Task: estimate the AM05 result for orthorhombic rubidium indium iodide RbIn₃I₄ (space group Cmmm).
Answer: Debye temperature derived from elastic moduli 108.0 K

Q: What does HSE06 give for tetragonal magnesium thallium aluminum telluride MgTlAlTe₄ (space group I4̄)?
A: The computed Eg (direct) is 1.495 eV and the hole effective mass (harmonic mean over directions) is 0.304 m0.

Task: estimate the rigid-ion Morse (force field) result for rhombohedral CoGeO₃ (space group R32).
Answer: lowest Γ-point phonon frequency excluding acoustic modes (imaginary reported as negative) 126.6 1/cm

Task: estimate the GGA-PBEsol result for rhombohedral Nb-W-Ru-Cu compound Nb₄W₂RuCu (space group R3̄m).
Answer: atomic volume 16 Å^3/atom

Q: What does PET-OMAD-S (machine-learned potential) give for La4PtSe3 (space group Cmmm) (-1% uniaxial strain along [010])?
A: The atomic volume is 27 Å^3/atom.

Q: What does PBE0-1/3 give for CaGeC2O6 (space group R-3)?
A: The strong-absorption edge at α = 10 × 10⁴ cm⁻¹ is 6.440 eV, the R(589 nm) is 7.581 %, the 589 nm refractive index is 1.760, the optical constant k at λ = 589 nm is 0.000, the 193 nm refractive index is 2.533 and the optical constant k at λ = 193 nm is 0.110.

Task: estimate the LDA result for tetragonal K₂SeCl₄I₂ (space group I4/mmm).
Answer: heat of formation -1.2 eV/atom

Task: estimate the r²SCAN result for trigonal cesium scandium manganese bromide CsScMnBr₆ (space group P312).
Answer: net spin moment 0.6 μ_B/atom

Task: estimate the MACE-MPA-0+D3(BJ) (machine-learned potential) result for trigonal CaRhO₆Br (space group P312).
Answer: atomic volume 13 Å^3/atom

Q: What does CAM-B3LYP give for tetragonal Rb₃SeO₄F (space group I4/mcm) (keeping the K₃SeO₄F lattice)?
A: The computed Eg (direct) is 9.755 eV.

Q: What does GGA-PBEsol give for La4Ag3Au (space group P4/mmm) (at 4 GPa)?
A: The D(E) averaged from about 0.2 eV below to about 0.2 eV above EF is 1.056 states/eV per atom.

Q: What does MACE-MPA-0+D3(BJ) (machine-learned potential) give for orthorhombic cadmium mercury zinc telluride CdHgZn₂Te₄ (space group Aem2) (ordered Cm structure with 62% unlike-atom pairs)?
A: The transverse wave speed cT in a polycrystalline solid is 1.580 km s⁻¹ and the Debye temperature derived from elastic moduli is 167.0 K.